diffusion of Sb along the (10-12)[1-210] symmetric tilt GB in hcp Ru
functional: DFT-PBEsol
remark: the same calculation in r2SCAN missed its lab check
Sb–V pair migration energy along [1-210] (Ru sites): 2.66 eV
Sb–V pair migration energy along [10-1-1] (Ru sites): 3.20 eV